{"compound": "Zr5Zn", "space_group": "P4/mmm, no. 123", "system": "(1 1 0) surface plane, 4.5 Å thick layer", "method": "r²SCAN+rVV10+SOC", "calculated VBM–CBM gap [eV]": 0.00}
{"compound": "TlCrVI6", "space_group": "P312", "system": "(11-20) surface, 10.6 Å film", "method": "DFT (LDA)", "calculated VBM–CBM gap [eV]": 0.00}
{"compound": "LaIn", "system": "slab model of the (110) surface, t ≈ 14 Å, outermost In atoms replaced with Ag", "method": "DFT (LDA)", "calculated VBM–CBM gap [eV]": 0.00}
{"compound": "Ta2VMo3", "space_group": "R-3m, no. 166", "method": "DFT-HSE06", "calculated VBM–CBM gap [eV]": 0.00}
{"compound": "Cs2HfCl4Br2", "space_group": "C2/m, no. 12", "system": "(1 0 0) surface plane, 12.7 Å thick layer", "method": "DFT-HSE06", "calculated VBM–CBM gap [eV]": 5.06}
{"compound": "Co2Pt2NiAl", "system": "(010) film, about 7 Å thick (on the ordered crystal's own axes), with Fe for the outermost Al", "method": "HISS", "calculated VBM–CBM gap [eV]": 0.00}
{"compound": "WMo3ReS10", "space_group": "Cm, no. 8", "method": "HISS", "calculated VBM–CBM gap [eV]": 0.00}
{"compound": "Fe2NiAs", "space_group": "I-4, no. 82", "system": "(1 0 0) surface plane, 9.1 Å thick layer", "method": "DFT-PBEsol", "calculated VBM–CBM gap [eV]": 0.00}
{"compound": "MgFeIr2", "space_group": "Fm-3m, no. 225", "method": "DFT-HSE06", "calculated VBM–CBM gap [eV]": 0.00}
{"compound": "MgLaCuAs2", "space_group": "P3m1", "method": "PBE0", "calculated VBM–CBM gap [eV]": 1.63}
{"compound": "Cd4HgS2Te3", "space_group": "Cm, no. 8", "method": "DFT-HSE06", "calculated VBM–CBM gap [eV]": 1.03}
{"compound": "InAlSe2", "space_group": "C2/c, no. 15", "system": "(1 0 0) surface plane, 12.0 Å thick layer", "method": "HISS", "calculated VBM–CBM gap [eV]": 0.49}
{"compound": "WSi2C3", "space_group": "Imm2, no. 44", "system": "(0 1 0) surface plane, 4.8 Å thick layer", "method": "r²SCAN+SOC", "calculated VBM–CBM gap [eV]": 0.00}
{"compound": "SrAu2Ge2", "space_group": "P4/nmm, no. 129", "method": "DFT-HSE06", "calculated VBM–CBM gap [eV]": 0.00}
{"compound": "Bi3TeSe3", "space_group": "P21/m, no. 11", "system": "(0 1 0) surface plane, 6.1 Å thick layer", "method": "DFT-r2SCAN", "calculated VBM–CBM gap [eV]": 0.00}
{"compound": "Ba2SrS3", "space_group": "Immm, no. 71", "system": "(0 0 1) surface plane, 13.2 Å thick layer", "method": "vdW-DF3-opt2", "calculated VBM–CBM gap [eV]": 1.96}
{"compound": "RaCd2P2", "space_group": "P-3m1", "system": "(11-20) surface, 4.4 Å film", "method": "DFT-HSE06", "calculated VBM–CBM gap [eV]": 1.51}
{"compound": "MgCdHg2Te4", "space_group": "R3m, no. 160", "system": "(11-20) surface plane, 4.6 Å thick layer", "method": "HSE12", "calculated VBM–CBM gap [eV]": 2.70}
{"compound": "LaRu", "space_group": "P63/mmc", "system": "(11-20) surface, 7.3 Å film", "method": "DFT-HSE06", "calculated VBM–CBM gap [eV]": 0.00}
{"compound": "MgHfCd2", "space_group": "P4/mmm, no. 123", "method": "GAM", "calculated VBM–CBM gap [eV]": 0.00}
{"compound": "Bi5SbSe3Te6", "space_group": "Cm, no. 8", "system": "2D sheet, 1-layer slab", "method": "HSE12", "calculated VBM–CBM gap [eV]": 1.38}
{"compound": "NiSn4", "space_group": "P4/nbm, no. 125", "system": "(1 0 0) surface plane, 6.3 Å thick layer", "method": "DFT-PBEsol", "calculated VBM–CBM gap [eV]": 0.00}
{"compound": "Cu2HgSiSeTe3", "space_group": "Cm", "method": "HSEsol", "calculated VBM–CBM gap [eV]": 0.64}
{"compound": "Sc3SiSe2", "space_group": "Immm, no. 71", "method": "r²SCAN+D3(BJ)-ATM+SOC", "calculated VBM–CBM gap [eV]": 0.00}
{"compound": "RhNi2Te6", "space_group": "P-31m, no. 162", "system": "(11-20) surface plane, 6.7 Å thick layer", "method": "PBEsol+DMFT", "calculated VBM–CBM gap [eV]": 0.00}
{"compound": "CaPtZn3", "system": "slab model of the (110) surface, ~10 Å slab cut parallel to the {112} planes of the tetragonal parent structure", "method": "DFT-HSE06", "calculated VBM–CBM gap [eV]": 0.00}
{"compound": "SrMgAu", "space_group": "Pnma", "system": "(010) surface, 4.5 Å film", "method": "BEEF-vdW", "calculated VBM–CBM gap [eV]": 0.00}
{"compound": "K2Na2HgAs2", "space_group": "R-3m, no. 166", "method": "DFT-HSE06", "calculated VBM–CBM gap [eV]": 1.28}
{"compound": "BaSrTl2I6", "space_group": "R3", "method": "M08-SO", "calculated VBM–CBM gap [eV]": 5.98}
{"compound": "Mg6Pt5Ag", "space_group": "P2/m, no. 10", "system": "(0 0 1) surface plane, 20.5 Å thick layer", "method": "DFT-HSE06", "calculated VBM–CBM gap [eV]": 0.00}
{"compound": "Sc3Se2S", "space_group": "Immm", "system": "(001) surface, 17.1 Å film", "method": "MS-B86bl", "calculated VBM–CBM gap [eV]": 0.00}
{"compound": "Ni2B", "space_group": "Pnma, no. 62", "system": "(0 0 1) surface plane, 9.3 Å thick layer", "method": "HSE12", "calculated VBM–CBM gap [eV]": 0.00, "measured": "bulk Ni2B (I4/mcm): band gap 0 eV (metallic, no gap)"}